Computed values

Q: What does r2SCAN+rVV10 give for interstitial oxygen close to the interface of a-HfO2 on 1L MoS2 (at a depth of 5.5 Å in amorphous HfO2 from interface 1, bonded to 1 Hf + 1 O for q = +1 and to 3 Hf for q = -2) (remark: one site in one model; shallow levels aren't counted; includes a wider rearrangement of the stack; the defect moves or rebonds away from this site; its depth differs with its charge)?
A: The energetically favored charge state with E_F at the top of the valence band of monolayer MoS2 is 0.00 e and the energetically most favourable defect charge with the Fermi level at the CB edge of a single MoS2 layer is -2 e.

Task: estimate the HISS result for a Mo vacancy near the interface of amorphous SiO2 on monolayer MoS2 (3.1 Å into the monolayer MoS2 from interface 1, at a site bonded to 6 S) (remark: one site in one model; shallow levels aren't counted; includes a wider rearrangement of the stack; the carrier is trapped on other atoms nearby; a broken-symmetry spin state).
Answer: energetically favored charge state with E_F at the top of the valence band of monolayer MoS2 1 e and energetically most favourable defect charge with the Fermi level at the CB edge of a single MoS2 layer -2 e